Calculated properties

rhombohedral MgTiO3(0001)/cubic InP(111)B interface, coincidence cell 2; r2SCAN+rVV10 with HSE06 band edges; valence-band offset (MgTiO3 minus InP) -2.88 eV; conduction-band offset (MgTiO3 minus InP) 1.00 eV
Fm-3m BaO(100) on F-43m GaP(110), fit 2; r2SCAN+rVV10 with HSE06 band edges; valence-band offset (BaO minus GaP) -0.972 eV; conduction-band offset (BaO minus GaP) 0.0422 eV
rhombohedral RbTmS2(0001)/hexagonal InN(10-10) interface; r2SCAN+rVV10 with HSE06 band edges (remark: 4f levels left out); valence-band offset (RbTmS2 minus InN) 1.01 eV; conduction-band offset (RbTmS2 minus InN) 3.51 eV
trigonal SiO2(10-10)/cubic ZnSe(110) interface; r2SCAN+rVV10 with HSE06 band edges; valence-band offset (SiO2 minus ZnSe) -3.06 eV; conduction-band offset (SiO2 minus ZnSe) 2.46 eV
orthorhombic Sb2S3(101)/tetragonal CuGaSe2(110) interface, coincidence cell 2; r2SCAN+rVV10 with HSE06 band edges; valence-band offset (Sb2S3 minus CuGaSe2) -0.949 eV; conduction-band offset (Sb2S3 minus CuGaSe2) -0.528 eV
β-Li3Sb(110)/tetragonal AlInP2(112) [zincblende (110)] interface; r2SCAN+rVV10 with HSE06 band edges; valence-band offset (Li3Sb minus AlInP2) 1.31 eV; conduction-band offset (Li3Sb minus AlInP2) 0.150 eV
Pnma SrHfO3(001) on Pn-3m Cu2O(110); r2SCAN+rVV10 with HSE06 band edges; valence-band offset (SrHfO3 minus Cu2O) -2.43 eV; conduction-band offset (SrHfO3 minus Cu2O) 1.36 eV
cubic CaS(100)/monoclinic La2Si2O7(001) interface; r2SCAN+rVV10 with HSE06 band edges; valence-band offset (CaS minus La2Si2O7) 2.04 eV; conduction-band offset (CaS minus La2Si2O7) -1.52 eV
tetragonal Bi2OS2(001)/cubic CaF2(111) interface; r2SCAN+rVV10 with HSE06 band edges; valence-band offset (Bi2OS2 minus CaF2) 4.29 eV; conduction-band offset (Bi2OS2 minus CaF2) -4.26 eV
orthorhombic Na2PtO2(001)/tetragonal CuGaSe2(110) interface; r2SCAN+rVV10 with HSE06 band edges; valence-band offset (Na2PtO2 minus CuGaSe2) 0.717 eV; conduction-band offset (Na2PtO2 minus CuGaSe2) 2.54 eV
hexagonal WSe2(0001)/orthorhombic GeSe(100) interface; r2SCAN+rVV10 with HSE06 band edges; valence-band offset (WSe2 minus GeSe) -0.311 eV; conduction-band offset (WSe2 minus GeSe) -0.227 eV
P-4m2 Ga2AsP(112) [zincblende (110)] on I41/amd HfSiO4(101); r2SCAN+rVV10 with HSE06 band edges; valence-band offset (Ga2AsP minus HfSiO4) 2.34 eV; conduction-band offset (Ga2AsP minus HfSiO4) -3.19 eV
tetragonal Ba4As2O(001)/monoclinic ZnSiO3(110) interface; r2SCAN+rVV10 with HSE06 band edges; valence-band offset (Ba4As2O minus ZnSiO3) 4.79 eV; conduction-band offset (Ba4As2O minus ZnSiO3) 0.376 eV
hexagonal MoTe2(0001)/cubic CsPbBr3(100) interface; r2SCAN+rVV10 with HSE06 band edges; valence-band offset (MoTe2 minus CsPbBr3) -0.229 eV; conduction-band offset (MoTe2 minus CsPbBr3) -0.0422 eV
rhombohedral RbPrSe2(10-14)/cubic Ge(100) interface; r2SCAN+rVV10 with HSE06 band edges (remark: 4f levels left out); valence-band offset (RbPrSe2 minus Ge) -1.71 eV; conduction-band offset (RbPrSe2 minus Ge) 0.139 eV
orthorhombic Sr3As4(010)/cubic Si(100) interface; r2SCAN+rVV10 with HSE06 band edges; valence-band offset (Sr3As4 minus Si) -0.139 eV; conduction-band offset (Sr3As4 minus Si) -0.124 eV
F-43m ZnTe(110) on P21/c As2Se3(010); r2SCAN+rVV10 with HSE06 band edges; valence-band offset (ZnTe minus As2Se3) 0.666 eV; conduction-band offset (ZnTe minus As2Se3) 0.735 eV
P63mc GaN(10-10) on Fm-3m CdO(100); r2SCAN+rVV10 with HSE06 band edges; valence-band offset (GaN minus CdO) 1.14 eV; conduction-band offset (GaN minus CdO) 3.46 eV
orthorhombic Ag2SeO4(011)/tetragonal GeO2(110) interface; r2SCAN+rVV10 with HSE06 band edges; valence-band offset (Ag2SeO4 minus GeO2) 0.486 eV; conduction-band offset (Ag2SeO4 minus GeO2) -1.23 eV
tetragonal La2O2Te(103)/hexagonal BaAgP(0001) interface; r2SCAN+rVV10 with HSE06 band edges; valence-band offset (La2O2Te minus BaAgP) -2.39 eV; conduction-band offset (La2O2Te minus BaAgP) -0.512 eV
tetragonal SrS2(112)/tetragonal InGaP2(001) [zincblende (100)] interface; r2SCAN+rVV10 with HSE06 band edges; valence-band offset (SrS2 minus InGaP2) -0.173 eV; conduction-band offset (SrS2 minus InGaP2) 0.422 eV
trigonal Si3N4(10-10)/tetragonal AlGaAs2(112) [zincblende (110)] interface; r2SCAN+rVV10 with HSE06 band edges; valence-band offset (Si3N4 minus AlGaAs2) -2.30 eV; conduction-band offset (Si3N4 minus AlGaAs2) 2.09 eV
SnSe(010) [Cmcm]/monoclinic Ga2O3(100) interface; r2SCAN+rVV10 with HSE06 band edges; valence-band offset (SnSe minus Ga2O3) 3.09 eV; conduction-band offset (SnSe minus Ga2O3) -0.590 eV
cubic ZnSe(100)/cubic SrO(100) interface, coincidence cell 2; r2SCAN+rVV10 with HSE06 band edges; valence-band offset (ZnSe minus SrO) 0.485 eV; conduction-band offset (ZnSe minus SrO) -1.95 eV